Simulation summary

HSE06 predicts that Tl-site Si (Si_Tl) (site 2 of 2) in CoTl2GeO6 (R3) (1 in 8) has an electronic DOS in a window of about ±0.4 eV centered on the Fermi energy of 0.042 states/eV per atom, a spin polarization P close to the Fermi level of -5.02 %, a net μ_spin per cell of 11.94 Bohr magnetons and a largest on-site spin moment of 2.680 Bohr magnetons.
HSE12s gives Au-site Ni (Ni_Au) in Sr5Au2Ag (Fmmm) (1 in 8) an electronic DOS in a window of about ±0.4 eV centered on the Fermi energy of 0.575 states/eV per atom.
r2SCAN predicts that C49-titanium disilicide has an electronic DOS in a window of about ±0.4 eV centered on the Fermi energy of 0.264 states/eV per atom.
PBEsol predicts that Co2Sn3 (P63/mmc) has an electronic DOS in a window of about ±0.4 eV centered on the Fermi energy of 0.870 states/eV per atom.
AM05 gives La4AlInO (I4mm) an electronic DOS in a window of about ±0.4 eV centered on the Fermi energy of 0.992 states/eV per atom.
r²SCAN+D3(BJ)-ATM predicts that GeSi3C3Sn (Amm2) has an electronic DOS in a window of about ±0.4 eV centered on the Fermi energy of 0.080 states/eV per atom.
HSE06 predicts that a neutral Au monovacancy (V_Au) (5-fold site) in Ca3Au4Zn7 (P-1) (28-atom cell) has an electronic DOS in a window of about ±0.4 eV centered on the Fermi energy of 0.351 states/eV per atom.
HSE06 gives Ta2RuAl3 (P6_3/mmc) an electronic DOS in a window of about ±0.4 eV centered on the Fermi energy of 0.503 states/eV per atom.
optB86b-vdW gives Sc substituting for Ti in NiAs-type TiSe (P63/mmc) (1 in 18) an electronic DOS in a window of about ±0.4 eV centered on the Fermi energy of 0.736 states/eV per atom.
PBEsol predicts that Mo substituting for Ir in Cr3Ir (Pm-3n) (1 in 8) has an electronic DOS in a window of about ±0.4 eV centered on the Fermi energy of 1.288 states/eV per atom.
HSE06 gives Pt3Pd5 (R-3m) an electronic DOS in a window of about ±0.4 eV centered on the Fermi energy of 1.212 states/eV per atom.
vdW-DF3-opt2 predicts that a neutral Sb-on-Au antisite defect (Sb_Au) in Au2Ga2Sb (P6_3/mmc) (30-atom cell) has an electronic DOS in a window of about ±0.4 eV centered on the Fermi energy of 0.354 states/eV per atom.
vdW-DF3-opt2 predicts that CrIr2Zn (P4/mmm) has an electronic DOS in a window of about ±0.4 eV centered on the Fermi energy of 0.733 states/eV per atom.
mBEEF gives La2Ir2O7 (Fd-3m) an electronic DOS in a window of about ±0.4 eV centered on the Fermi energy of 0.394 states/eV per atom.
HSE06 predicts that a neutral C monovacancy (V_C) (next to 6 Ti) in Ti3MoC4 (R-3m) (32-atom cell) has an electronic DOS in a window of about ±0.4 eV centered on the Fermi energy of 0.239 states/eV per atom.
rMS-RPBEl gives Y2NiAl8 (P4/mmm) an electronic DOS in a window of about ±0.4 eV centered on the Fermi energy of 0.307 states/eV per atom.